Calculated properties

At the PBEsol level, Zn2WCu12 (C2/m) shows a volume per atom of 12 Å^3/atom.